We ran RPBE on rescaled r²SCAN geometries on a freestanding 0.67 nm thick membrane with (110) surface orientation, made of cubic elemental rhodium (No. 225) (5 atomic layers, with 9.8 F atoms/nm² adsorbed in an ordered layer on the top face) (remark: this method missed its lab check on elements' work functions) and found that its average work function of the top and bottom surfaces is 5.74 eV. When the polar Pca2₁ phase of ZrO₂ with 3.12 cat.% Sr and compensating vacancies on 1.56% of O sites ((001) film at -1% biaxial strain, one quasi-random Zr31SrO63 cell, lowest unconstrained path found for polarization reversal in 32 formula units) is calculated with r²SCAN+rVV10, the volume per cation at the transition state is 33.81 Å^3 and the calculated band-gap energy (at the transition state) is 4.10 eV. We ran r2SCAN on InAs (F-43m) with C on 6.25% of the As sites (1.1×10²¹ cm⁻³) (periodic array of neutral dopants, at the undoped r2SCAN+rVV10 lattice, site symmetry -43m) (remark: not checked against measurements) and found that its avg. NN bond length at the C atom is 2.238 Å, its displacement of the C atom from its ideal lattice site is 0.00 Å and its mean undoped-host bond length at the substitution site is 2.634 Å. When solid Hf(C16H34N2O2)(OiPr)2 (C16H34N2O2 has SMILES CN(CCN(C)CC([O-])C(C)(C)C)CC([O-])C(C)(C)C) (molecular crystal, space group P-1, 2 formula units per primitive cell, hypothetical packing copied from the Ti analogue) is calculated with rev-vdW-DF2, the average length of the Hf–O bonds is 2.002 Å, the average length of the Hf–N bonds is 2.423 Å, the shortest intermolecular H···H distance is 2.16 Å, the minimum intermolecular C–H distance is 2.82 Å and the minimum intermolecular O–H distance is 2.73 Å. When the elementary step cyclo-C6* → open-chain C6* over Al-terminated Al₃Ti(110) (chain-C6: a chain of bare carbon atoms, ring-C6: a ring of bare carbon atoms) is calculated with harmonic transition-state theory on r²SCAN+rVV10//rev-vdW-DF2 (remark: the same calculation in rev-vdW-DF2 missed its lab check on barriers; the surface itself rearranges), the log10 of the forward rate coefficient in s⁻¹ at 200 °C is 5.8, the log10 of the forward rate coefficient in s⁻¹ at 300 °C is 7.2, the log10 of the forward rate coefficient in s⁻¹ at 400 °C is 8.2 and the log10(k_rev/s⁻¹) at 300 °C is -1.8. When scission of surface-bound Si(CH₃)₂(OH) into surface-bound Si(CH₃)(OH) and CH₃ on W(110) is calculated with harmonic transition-state theory on optB88-vdW//rev-vdW-DF2 (remark: the same calculation in rev-vdW-DF2 missed its lab check on barriers), the log10 of the forward rate coefficient in s⁻¹ at 200 °C is 6.8, the log10 of the forward rate coefficient in s⁻¹ at 300 °C is 7.8, the log10 of the forward rate coefficient in s⁻¹ at 400 °C is 8.6 and the log10 of the reverse rate constant in s⁻¹ at 300 °C, per site at unit coverages is 4.8. When the polar Pca2₁ phase of Hf₀.₅Zr₀.₅O₂ with 12.5 cat.% Gd and compensating vacancies on 3.12% of O sites ((111) film at 0% biaxial strain, one quasi-random Hf14Zr14Gd4O62 cell) is calculated with PBEsol (remark: not checked against measurements), the mean static relative permittivity at constant strain is 25.9, the static dielectric constant perpendicular to the film plane at constant strain is 25.4, the one third of the trace of the optical dielectric tensor is 5.17, the static k value along the long a-axis at fixed strain is 22.0, the clamped static relative permittivity along b is 26.5 and the static relative permittivity ε_r along the polar c-axis at constant strain is 29.3. When the etch reaction ZnO(s) + 2 HCl(g) + PEt3(g) → ZnCl2(PEt3)(g) + H2O(g) of bulk ZnO (P63mc) is calculated with r²SCAN+rVV10, the overall ΔE per removed atom is -1.17 eV. When a 6-atom In cluster on bare MgO(100) (unreacted with the surface) is calculated with HSE06+D3(BJ)//r²SCAN+rVV10 (remark: the same calculation in r2SCAN+rVV10 missed its lab check), the energy of the heaped or upright form less the flat-lying form is 0.60 eV. We ran ωB97M(2)//PBE0-D3(BJ) on the gas-phase reaction Ru(EtCp)2 → Ru(EtCp) + EtCp (remark: not checked against measurements; far from the other functionals) and found that its BDE_298 is 628.1 kJ mol⁻¹. We ran PBE0-D3(BJ)//ωB97X-D3(BJ) on the gas-phase dissociative ionization e⁻ + GeF3Cl → GeF3⁺ + Cl + 2 e⁻ (remark: not checked against measurements) and found that its thermodynamic energy threshold E_thr at 0 K is 14.08 eV. We ran rev-vdW-DF2 on the reaction cyclo[CCHCHCHCH]* → CHCHCHCCH* on Hf/N-terminated HfN(100) (remark: this method missed its lab check; the program warned about an electronic state) and found that its activation energy from the adsorbed reactant is 1.93 eV. We ran ωB97M-V//ωB97X-D3(BJ) on the gas-phase dissociative electron attachment e⁻ + WCp(NO) → W(NO)⁻ + Cp (remark: not checked against measurements; a ground state's spin is unsure; spin-contaminated) and found that its thermodynamic energy threshold E_thr at 0 K is 2.56 eV. When the (v_{O} + v_{O}) complex in monoclinic hafnium(IV) oxide (charge -3, spin 1/2, on the O site with 4 Hf at a mean 2.20 Å and the O site with 4 Hf at a mean 2.20 Å, about Ci symmetry, nucleus: Hf with 6 O at 2.06 to 2.28 Å, 3.36 Å from the atom with the most spin, mean of 2 alike) is calculated with PBEsol on HSE06 geometries, the atomic spin population (Voronoi partitioning) is 0.062 electrons. When the reaction [C8H11O2Si]* + Ru(tmm)(CO)3 → [C8H11O2Si]Ru(tmm)(CO)2* + CO (Ru(tmm)(CO)3 = tricarbonyl(trimethylenemethane)ruthenium) at a full inhibitor layer of trimethoxy(phenyl)silane (bound by SiPh(OMe)3 + H* → SiC8H11O2* + CH4O; 2.1 per nm²), less one molecule per cell, on a-SiO₂ with a surface OH coverage of 4.1 per nm² (1.45 nm² cell) is calculated with rev-vdW-DF2//r²SCAN+rVV10 (remark: not checked against measurements; an unconfirmed saddle; one patch of a glass that a learned potential made; the reference layer relaxed to a lower form; the slab has a lower form), the transition-state energy referenced to the reactants at infinite separation is 1.68 eV and the barrier height measured from the adsorbed state is 2.36 eV. We ran r2SCAN on tetragonal indium metal (No. 139) (body-centred tetragonal structure, in tension along [100], other stresses relaxed) (remark: in r2SCAN the structure is unstable, or nearly so, even before it's strained) and found that its small-strain Young's modulus is 24.7 GPa.